[r²SCAN] (1-11)-oriented Ag8Cd15Ga8GeS32 surface in P1: E_surf = 0.39 J/m²
[r2SCAN+rVV10] (10-2)-oriented Bi3SbSe6 surface in P21/m: E_surf = 0.24 J/m²
[r²SCAN] (211)-oriented NiRhAs surface in P4/nmm, no spin: E_surf = 1.56 J/m²
[r2SCAN+rVV10] (0001)-oriented Y4GaN3 surface in P63/mmc: E_surf = 1.80 J/m²